Formula	Space group	System	Theory	Remark	E_vac − E_F [eV]
MnFeAs	P-62m	(10-10) surface, 5.4 Å film	HISS	-	4.27
trigonal LaYCu₂Si₂	P3̄m1, trigonal	(112̄0) face, 6.2 Å thick film	AM05	doubtful: the cells may differ in a second way, such as a distortion that only some of them made, so their differences needn't come from the stated change	3.40